gaseous Mo(NtBu)(OH)2⁺, doublet, cation of: (tert-butylimido)dihydroxomolybdenum by ωB97X-D3(BJ) -> zero-point energy 4.195 eV
a free-standing (110) film of 16 cation layers cut from monoclinic (P21/c) HfO2, bare by r2SCAN+rVV10 (remark: not checked against measurements) -> mean cation Bader charge in cation layer 1 (counted from the surface, mean of both faces) 2.58 e, mean cation Bader charge in cation layer 2 (counted from the surface, mean of both faces) 2.63 e, mean cation Bader charge in cation layer 3 (counted from the surface, mean of both faces) 2.65 e, mean cation Bader charge in cation layer 4 (counted from the surface, mean of both faces) 2.65 e, mean cation Bader charge in cation layer 5 (counted from the surface, mean of both faces) 2.65 e, mean cation Bader charge in cation layer 6 (counted from the surface, mean of both faces) 2.65 e
silicon (Fd3̄m), cleavage through a sheet of interstitial Li in the (111) plane, 1.95 Li atoms/nm² (1 per 4 primitive surface cells), charge-neutral supercell, cleaved between atomic layers 2.36 Å apart by HSE06 on r2SCAN geometries (remark: not checked against measurements; may depend on the slab's thickness; less certain, as the guest may lift the face's reconstruction) -> change in the relaxed work of separation per Li atom (its segregation energy from the crystal to the new surface, negative if it embrittles) -1.42 eV, relative change in the relaxed work of separation (from the pure crystal's) -14.5 %, relaxed work of separation (both faces together) 2.61 J/m²
Cl⁺ fragment ion production via e⁻ + Al(SiH₃)Cl → Al(SiH₃) + Cl⁺ + 2e⁻ in the gas phase by CCSD(T)//ωB97X-D3(BJ) (remark: not checked against measurements) -> thermochemical threshold energy at 0 K 16.63 eV
bare Ru(0001) slab, reaction AlMe3 → C3H8Al* + H* (by C-H scission; AlMe3 = trimethylaluminium) at a full inhibitor layer of bis(dimethylamino)dimethylsilane (bound by SiMe2(NMe2)2 → SiC6H17N2* + ½ H2; 1.9 per nm²), A = 1.57 nm² per cell by r2SCAN+rVV10 (remark: an unconfirmed saddle; other bonds change too; the inhibitors move aside, over an unknown barrier) -> Bader charge of the reacting C atom at the transition state -0.48 e, Bader charge of the reacting H atom at the transition state -0.05 e
Al/F co-substituted polar orthorhombic Hf₀.₅Zr₀.₅O₂, Al at 12.5% of the cation sublattice and F at 6.25% of the anion sublattice, zero pressure, single Hf₁₄Zr₁₄Al₄O₆₀F₄ SQS realization, uniform (no nucleation or domain walls) switching via Pbcm with through-plane O displacement past the cations by HSE06 on r2SCAN+rVV10 geometries (remark: not checked against measurements; a more distorted form of the stress-free polar phase is lower) -> switching barrier 192.3 meV per formula unit
clean Si(001)-(2×1) with a top layer of Ge, neutral Ge atom on Si's site, A = 2.36 nm² per surface cell by r2SCAN+rVV10 -> mean length of the Ge atom's bonds to the host (in the ninth atomic layer) 2.39 Å
gas-phase reaction Mo(NEtMe)6 → Mo(NHMe)(NEtMe)5 + C2H4 by ωB97M-V//PBE0-D3(BJ) (remark: not checked against measurements) -> reaction enthalpy at 298 K 67.1 kJ/mol, Gibbs energy of reaction at 298 K and 1 bar 13 kJ/mol, Gibbs energy of reaction at 500 K and 1 bar -24 kJ/mol, Gibbs energy of reaction at 700 K and 1 bar -61 kJ/mol
the gas-phase dissociative electron attachment e⁻ + AlF3(thf) → AlF2(thf) + F⁻, thf: tetrahydrofuran by PBE0-D3(BJ)//ωB97X-D3(BJ) (remark: not checked against measurements) -> thermochemical threshold energy at 0 K 3.69 eV
adsorption system of ZrCl₄ on hydroxylated In₂O₃(111) (bixbyite), 3.4 bridging OH nm^-2, coverage 0.56 per nm², reacted: split into ZrCl3 (on In and O) and Cl (on In), 1 Zr-Cl bond opened by RPBE-D3//r2SCAN+rVV10 (remark: not checked against measurements; other products may be lower) -> reactive adsorption energy from the gas (negative if exothermic) -2.61 eV
O vacancy occupied by a single H atom in amorphous In-Ga-Zn-O (In:Ga:Zn = 1:1:4) by HSE06 (relaxed in HSE06) (remark: a learned potential made the glass; not checked against measurements) -> standard deviation over sites of the reaction energy per H of filling the vacancy from H2 gas (charge 0 when empty and +1 when filled, Fermi level at the conduction band minimum) 0.21 eV, standard deviation over sites of the reaction energy per H of filling the vacancy from H2 gas (charge +2 when empty and +1 when filled, Fermi level at the conduction band minimum) 0.24 eV
Si_3≡Si• + H near the Al₂O₃/Si(001) interface, 0.9 Å deep in Si, interface 1, top Al₂O₃/Si(001) interface by HISS (remark: one site in one model; a lower structure may be missing; the same calculation in HSE06 missed its lab check) -> passivation reaction energy (negative if exothermic) exchanging atoms with H2 molecules (Fermi level at mid-gap of Si) -0.98 eV
a-In-Zn-O (cation ratio In:Zn = 1:3), O atom (bonded to 4 Zn; 2.86 Å from the defect) at interstitial H (charge -1; as H on metal; nearest metals Zn at 1.7 Å, Zn at 1.8 Å, In at 2.7 Å, Zn at 2.7 Å and Zn at 2.9 Å) by HSE06 on r2SCAN geometries (remark: such values missed their lab check; a learned potential made the glass; usually not the lowest form at this charge; the sign means little, as η is near 1) -> quadrupole coupling C_Q of ¹⁷O 2.26 MHz
adlayer of nitrogen atoms on the Si/Ti-terminated (131) facet of TiSi₂ in the C54 structure (unit cell with a < b < c), in-plane cell area 1.11 nm² by optB88-vdW//rev-vdW-DF2 (remark: not checked against measurements; the surface itself rearranges) -> mean formation energy per adsorbate (16.3 per nm², against N2(g)) -1.26 eV
layered hexagonal (held flat) GaN with Ca on 8.33% of the cation sites and Ta on 4.17% of the cation sites, stress-free, one quasi-random Ga42Ca4Ta2N48 cell by DFT-r2SCAN (remark: not checked against measurements) -> lattice constant a 3.376 Å, lattice constant c 4.716 Å
the aqueous reaction SiHF(GeH3)2 + H2O → SiF(OH)(GeH3)2 + H2, undissociated molecules at 1 mol/L in pure water, no explicit solvent by DLPNO-CCSD(T)/CBS//B3LYP-D4 plus ωB97M-V/SMD solvation (remark: checked against only a few measurements) -> Gibbs energy of reaction at 25 °C -74.9 kJ/mol